When lanthanum incorporated on the hafnium sublattice next to interstitial copper in monoclinic HfO2 (net spin 1 μB at charge +1 and 0 μB at charge 0) is calculated with HSE06 + one-dimensional multiphonon theory (remark: one vibration describes it poorly; other routes probably dominate; such values missed their lab check badly, and real capture can be far faster), the direct multiphonon capture cross-section at 300 K (electron capture at charge +1) is 2.4e-22 cm², the direct multiphonon capture cross-section at 150 K (electron capture at charge +1) is 7.6e-23 cm², the direct multiphonon capture cross-section at 450 K (electron capture at charge +1) is 1.3e-21 cm², the direct multiphonon capture coefficient at 300 K (electron capture at charge +1) is 2.3e-15 cm³/s and the activation energy of the capture cross-section near 300 K (electron capture at charge +1) is 0.08 eV.
We ran HISS + one-dimensional multiphonon theory with HSE06 coupling on scandium incorporated on the gallium sublattice next to a nitrogen self-interstitial in GaN (net spin 1 μB at charge 0 and 0 μB at charge -1) (remark: other routes probably dominate; depends on where the coupling is taken; such values missed their lab check badly, and real capture can be far faster) and found that its direct multiphonon capture cross-section at 300 K (hole capture at charge -1) is 4.6e-23 cm².
We ran HSE06 + one-dimensional multiphonon theory on Al on Ga's site next to a vacancy of O in β-Ga2O3 [C2/m] (on the Ga site with 6 O neighbours at a mean 2.00 Å and the O site with 3 Ga neighbours at a mean 1.87 Å, net spin 1 μB at charge +1 and 0 μB at charge 0, in a metastable form at charge +1) (remark: one charge is never the lowest (negative U); the pair isn't bound at some charges; such values missed their lab check badly, and real capture can be far faster) and found that its direct multiphonon capture cross-section at 300 K (electron capture at charge +1) is 5.3e-14 cm², its direct multiphonon capture cross-section at 150 K (electron capture at charge +1) is 3.6e-14 cm², its direct multiphonon capture coefficient at 300 K (electron capture at charge +1) is 1.2e-06 cm³/s and its activation energy of the capture cross-section near 300 K (electron capture at charge +1) is 0.02 eV.
When germanium incorporated on the silicon sublattice next to magnesium incorporated on the silicon sublattice in 4H-SiC (on the hexagonal site of Si and the quasi-cubic site of Si, net spin 3 μB at charge +1 and 2 μB at charge 0) is calculated with HISS + one-dimensional multiphonon theory with HSE06 coupling (remark: the pair isn't bound at some charges; such values missed their lab check badly, and real capture can be far faster), the direct multiphonon capture cross-section at 300 K (hole capture at charge 0) is 3e-15 cm².
We ran HSE06 + one-dimensional multiphonon theory on rhenium incorporated on the aluminum sublattice in AlN (net spin 5 μB at charge -1 and 4 μB at charge -2, in a metastable form at charge -2) (remark: such values missed their lab check badly, and real capture can be far faster) and found that its direct multiphonon capture cross-section at 300 K (electron capture at charge -1) is 2.2e-18 cm², its direct multiphonon capture cross-section at 150 K (electron capture at charge -1) is 4.9e-19 cm², its direct multiphonon capture cross-section at 450 K (electron capture at charge -1) is 4.2e-18 cm², its direct multiphonon capture coefficient at 300 K (electron capture at charge -1) is 4.7e-11 cm³/s and its activation energy of the capture cross-section near 300 K (electron capture at charge -1) is 0.05 eV.
We ran r²SCAN + one-dimensional multiphonon theory with HSE06 coupling on hafnium incorporated on the indium sublattice next to tungsten incorporated on the indium sublattice in InGaZnO4 [P2/m, #10] (with its cations ordered, on the In site with 6 O neighbours at a mean 2.19 Å and the In site with 6 O neighbours at a mean 2.19 Å, net spin 1 μB at charge +3 and 2 μB at charge +2, in a metastable form at charge +2) (remark: the pair isn't bound at some charges; from an extrapolated curve; such values missed their lab check badly, and real capture can be far faster) and found that its direct multiphonon capture cross-section at 300 K (electron capture at charge +3) is 8.9e-16 cm².
When Y on In's site in bixbyite In2O3 [Ia-3] (on the In site with 6 O neighbours at a mean 2.19 Å, net spin 1 μB at charge +1 and 0 μB at charge 0) is calculated with HISS + one-dimensional multiphonon theory with HSE06 coupling (remark: other routes probably dominate; such values missed their lab check badly, and real capture can be far faster), the direct multiphonon capture cross-section at 300 K (electron capture at charge +1) is 1.8e-23 cm².
When interstitial nitrogen in baddeleyite (ZrO2) (net spin 1 μB at charge -2 and 0 μB at charge -3) is calculated with r²SCAN + one-dimensional multiphonon theory with HSE06 coupling (remark: one charge is never the lowest (negative U); the carrier changes its orbital on the way; other routes probably dominate; such values missed their lab check badly, and real capture can be far faster), the direct multiphonon capture cross-section at 300 K (electron capture at charge -2) is 1.5e-21 cm².